Within r2SCAN, an O atom (of a hydroxyl; neighbours Zn at 1.96 Å (which has 4 O), Zn at 2.03 Å (4 O), In at 2.46 Å (4 O); H at 0.976 Å; 0.98 Å from the defect) at interstitial H (charge -1; as a hydroxyl; nearest metals Zn at 2.3 Å, Zn at 2.4 Å, Zn at 2.4 Å, Zn at 2.5 Å and In at 2.8 Å) in amorphous In-Zn-O with In:Zn = 1:5 (remark: such values missed their lab check; a learned potential made the glass; it may ionize in a larger cell; metals trap two of the electrons, and in HSE06 such forms are almost never as stable as charge +1) is found to have a ¹⁷O quadrupole coupling constant (C_Q) of -5.51 MHz and an EFG asymmetry parameter η of 0.77.